DFT results

We ran DFT-r2SCAN on a neutral oxygen interstitial defect in monoclinic CaZnAl (space group C2/m, monoclinic) (relative to the pure elements, supercell of 36 atoms) and found that its energy of formation is -4.19 eV.
When a (100)-oriented film of La2Rh2Pd (film thickness ~9 Å, plane indexed on the ordered lattice, Lu replacing the outermost La atoms) is calculated with PBEsol+U, the work function φ is 3.85 eV.